Computed values

Task: estimate the r²SCAN+rVV10 result for Sr3Ir2Sb4 (C2/m).
Answer: resistivity times mean free path along worst axis 114 ×10⁻¹⁶ Ω m²

Q: What does DFT-r2SCAN give for orthorhombic OsB2 (Pmmn)?
A: The mean Bader basin volume (Os) is 14.0 Å³ and the mean Bader basin volume (B) is 6.7 Å³.

Q: What does DFT-r2SCAN give for Ag$_{5}$Au$_{4}$Ga (P-1, triclinic)?
A: The electrons per atom (filled shells, Ag 4d) is 9.9, the band centre from the Fermi level (filled shells, Ag 4d) is -4.78 eV, the electrons per atom (filled shells, Au 5d) is 9.8, the band centre from the Fermi level (filled shells, Au 5d) is -4.48 eV, the electrons per atom (filled shells, Ga 4s) is 1.5 and the band centre from the Fermi level (filled shells, Ga 4s) is -6.42 eV.

Task: estimate the r²SCAN+rVV10 shifted to the HSE06 gap result for pentaborane(11) (P2$_{1}$/c, monoclinic).
Answer: refractive index at 589 nm (along b) 1.61, refractive index at 589 nm (perpendicular to the ab plane) 1.68 and refractive index at 589 nm (along a) 1.72

Q: What does DFT-r2SCAN give for Ca3UP4 (P2/c)?
A: The theoretical least direct gap is 0.96 eV and the theoretical band gap with spin-orbit coupling is 0.78 eV.

Q: What does DFT-r2SCAN give for BaBiIO6 (P312)?
A: The bulk over shear modulus is 3.28, the longitudinal sound speed is 4.12 km/s, the transverse sound speed is 1.92 km/s, the mean sound speed is 2.16 km/s, the Debye temperature is 248 K and the minimum lattice thermal conductivity is 0.66 W/(m K).

Task: estimate the r²SCAN+rVV10 result for CaSn$_{2}$Bi (P4/mmm, tetragonal).
Answer: width of hyperbolic range 0.00 eV and mean interband ε2 from 800 to 2500 nm 56

Q: What does r²SCAN+U give for Mn$_{3}$FeO$_{8}$ (P6$_{3}$mc, hexagonal)?
A: The net moment is 0.33 μB per atom.